Calculated properties

- Ga2AgLi2 (0001) in R-3m, no. 166: r2SCAN meta-GGA surface energy γ 0.56 J m⁻²
- Bi2Ti (321) in I4/mcm, no. 140: r2SCAN meta-GGA surface energy γ 0.71 J m⁻²
- Zn16Si16Sb31N (110) in C2, no. 5: r2SCAN meta-GGA (remark: may be polar) surface energy γ 0.65 J m⁻²
- ZrOS in P213, (111) surface: r2SCAN+rVV10 surface energy γ 1.06 J m⁻²
- bismuth scandate (01-12) in R3c, no. 161: r2SCAN meta-GGA surface energy γ 0.75 J m⁻²
- Ca7CdO16 (100) in P1, no. 1: r2SCAN meta-GGA surface energy γ 0.56 J m⁻²
- Ba3FeNb2O9 in P-3m1, (01-12) surface: r2SCAN meta-GGA surface energy γ 0.90 J m⁻²
- CrGe2 (0001) in P6222, no. 180, spin polarisation off: DFT (PBEsol) surface energy γ 1.43 J m⁻²
- Cr5Si3 (101) in I4/mcm, no. 140, spin polarisation off: DFT (PBEsol) surface energy γ 2.69 J m⁻²
- carbon disulphide (010) in Cmce, no. 64: r2SCAN+rVV10 surface energy γ 0.11 J m⁻²
- CoV3Hf2 (12-32) in R-3m, no. 166, spin polarisation off: r2SCAN meta-GGA surface energy γ 2.74 J m⁻²
- Pb4CrSn11Te16 in I4/mmm, (301) surface: r2SCAN+rVV10 surface energy γ 0.37 J m⁻²